Q: What does DFT-PBEsol give for YAgSe2 [C2/m]?
A: The hole mass (harmonic mean over directions) is 0.324 m_e, the shear modulus (Hill average) is 19.93 GPa, the Young's modulus (Hill average) is 52.44 GPa, the highest zone-centre vibration of the computed cell is 201.7 cm⁻¹, the Poisson's ratio (Hill average) is 0.316 and the longitudinal speed of sound in a polycrystal is 3.530 km/s.

Task: estimate the optPBE-vdW result for HfPt3S6Se2 [P3m1].
Answer: hole mass (harmonic mean over directions) 1.378 m_e

Q: What does DFT-HSE06 give for HgGePAs [I212121] (remark: doubtful: the gap is so narrow that the bands may be inverted)?
A: The hole mass (harmonic mean over directions) is 0.041 m_e.

Q: What does DFT-PBEsol give for Hg3Te2I2 [I213]?
A: The hole mass (harmonic mean over directions) is 0.791 m_e.

Task: estimate the rVV10 result for CN2OS2 [P212121] (remark: doubtful).
Answer: hole mass (harmonic mean over directions) 6.819 m_e

Task: estimate the r2SCAN+D3(BJ)-ATM result for ScCd2BiO6 [R3].
Answer: hole mass (harmonic mean over directions) 2.641 m_e

Task: estimate the DFT-r2SCAN result for GaAl2BAs4 [Pmm2].
Answer: hole mass (harmonic mean over directions) 0.207 m_e

Q: What does DFT-PBEsol give for InAl2P2Bi [I-4m2]?
A: The hole mass (harmonic mean over directions) is 0.108 m_e, the shear modulus (Hill average) is 32.20 GPa, the Young's modulus (Hill average) is 82.49 GPa, the elastic constant C11 is 115.1 GPa and the elastic constant C12 is 25.92 GPa.

Task: estimate the mBEEF result for K2SnHfTe2Se2 [P2/m].
Answer: hole mass (harmonic mean over directions) 0.258 m_e and energy of mixing from K2SnHfSe4 and K2SnHfTe4 in the P2/m structure 31.39 meV/atom

Task: estimate the DFT-PBEsol result for KAgF6 [R-3m].
Answer: hole mass (harmonic mean over directions) 4.095 m_e, shear modulus (Hill average) 6.74 GPa, Young's modulus (Hill average) 17.92 GPa, elastic constant C11 27.45 GPa and elastic constant C12 13.89 GPa

Task: estimate the r2SCAN+SOC result for NaHgSbS4 [I-4].
Answer: hole mass (harmonic mean over directions) 1.830 m_e

Task: estimate the r2SCAN+D3(BJ) result for AgGaP2Se4S2 [C2] (remark: doubtful).
Answer: hole mass (harmonic mean over directions) 1.012 m_e

Task: estimate the DFT-r2SCAN result for Cs6Au2I3Br [C2] (remark: doubtful).
Answer: hole mass (harmonic mean over directions) 2.188 m_e

Task: estimate the SG4 result for AgAlTe2 [P-4m2].
Answer: hole mass (harmonic mean over directions) 0.205 m_e, shear modulus (Hill average) 15.19 GPa, Young's modulus (Hill average) 41.41 GPa, elastic constant C11 75.97 GPa and elastic constant C12 30.30 GPa

Task: estimate the MS-PBEl result for SrBi2Sc2O7 [R32].
Answer: hole mass (harmonic mean over directions) 4.320 m_e

Q: What does r2SCAN+D3(BJ) give for As4S7 [P-1] (remark: doubtful)?
A: The hole mass (harmonic mean over directions) is 0.472 m_e.

Task: estimate the DFT-r2SCAN result for CaPb2WO6 [C2/m].
Answer: hole mass (harmonic mean over directions) 0.813 m_e and highest zone-centre vibration of the computed cell 804.7 cm⁻¹

Task: estimate the DFT-PBEsol result for Ga3Al2AsSb4 [Imm2] (remark: doubtful: the gap is so narrow that the bands may be inverted).
Answer: hole mass (harmonic mean over directions) 0.069 m_e

Q: What does WC give for Mg2Al3GaO8 [Cm] (remark: doubtful)?
A: The hole mass (harmonic mean over directions) is 1.281 m_e.

Task: estimate the r2SCAN+D4 result for Ba2La4SO7 [R3m] (remark: doubtful).
Answer: hole mass (harmonic mean over directions) 2.497 m_e

Task: estimate the DFT-PBEsol result for Sr2MgP2 [Cmc21].
Answer: hole mass (harmonic mean over directions) 0.557 m_e, shear modulus (Hill average) 29.86 GPa, Young's modulus (Hill average) 73.98 GPa, Poisson's ratio (Hill average) 0.239 and longitudinal speed of sound in a polycrystal 5.117 km/s

Task: estimate the DFT-r2SCAN result for RbCN [Pmmn].
Answer: hole mass (harmonic mean over directions) 3.647 m_e

Q: What does HSE12 give for AgCo2BO4 [I-42m] (remark: not the ground state)?
A: The hole mass (harmonic mean over directions) is 1.304 m_e and the largest spin moment on one atom is 2.703 μB.

Q: What does r2SCAN+rVV10 give for BiAsSe3 [R3m]?
A: The hole mass (harmonic mean over directions) is 0.733 m_e.